Computed values

Task: estimate the DFT (r2SCAN) result for orthorhombic K₂BiF₅ [Pnma, #62].
Answer: me* 1.20 m_0

Task: estimate the r2SCAN+rVV10 result for triclinic C₁₃H₉Cl₂NO₃S [P-1, #2].
Answer: me* 13.00 m_0

Q: What does DFT (r2SCAN) give for tetragonal CeHgSbO [P4/nmm, #129]?
A: The me* is 0.52 m_0.

Q: What does DFT (r2SCAN) give for trigonal Cs₃NaW₂O₈ [P-3m1, #164]?
A: The me* is 5.40 m_0.

Task: estimate the DFT (r2SCAN) result for triclinic LiCa₂HgF₈ [P-1, #2].
Answer: me* 10.00 m_0

Q: What does r2SCAN+rVV10 give for MgGa2TeSe3 [P1]?
A: The me* is 0.23 m_0.

Task: estimate the DFT (r2SCAN) result for YBi2PuO8 [C2/m].
Answer: me* 36.00 m_0

Q: What does r2SCAN+rVV10 give for cubic Cs₂LiAmCl₆ [Fm-3m, #225]?
A: The me* is 6.90 m_0.

Q: What does DFT (r2SCAN) give for monoclinic Na₄CdTeO₆ [C2, #5]?
A: The me* is 0.39 m_0.

Q: What does r2SCAN+rVV10 give for C14H18N2O [P-1]?
A: The me* is 17.00 m_0.

Q: What does DFT (r2SCAN) give for triclinic Na₃(H₂SO₄)(HSO₄)₃ [P1, #1]?
A: The me* is 0.56 m_0.

Q: What does r2SCAN+rVV10 give for C26H36NiO4P2 [P-1]?
A: The me* is 4.50 m_0.

Q: What does r2SCAN+rVV10 give for K2S [P63/mmc]?
A: The me* is 0.34 m_0.

Task: estimate the r2SCAN+U result for tetragonal BaSr₂CoO₅ [I4/mcm, #140].
Answer: me* 13.00 m_0

Q: What does r2SCAN+rVV10 give for monoclinic Pt₂SnS₆ [C2/m, #12]?
A: The me* is 0.76 m_0.

Q: What does DFT (r2SCAN) give for monoclinic Cu₂In₂Hf₃Se₈ [C2/m, #12]?
A: The me* is 0.65 m_0.

Task: estimate the DFT (r2SCAN) result for Ga2SnF8 [P-3m1].
Answer: me* 1.00 m_0

Q: What does DFT (r2SCAN) give for tetragonal LiThNS [P4/nmm, #129]?
A: The me* is 0.63 m_0.

Q: What does DFT (r2SCAN) give for orthorhombic NaAlP₂S₆ [Fdd2, #43]?
A: The me* is 0.88 m_0.

Q: What does DFT (r2SCAN) give for DyPtSb [F-43m]?
A: The me* is 0.07 m_0.

Task: estimate the DFT (r2SCAN) result for Cs3Tl(SeO4)2 [P-3m1].
Answer: me* 0.58 m_0

Q: What does r2SCAN+rVV10 give for Tl4Dy3ScS8 [R-3m]?
A: The me* is 0.93 m_0.

Q: What does r2SCAN+rVV10 give for triclinic C₁₂H₁₄Br₂N₂PdS [P-1, #2]?
A: The me* is 2.20 m_0.

Task: estimate the r2SCAN+rVV10 result for Rb3La2BiSe6 [C2/m].
Answer: me* 0.95 m_0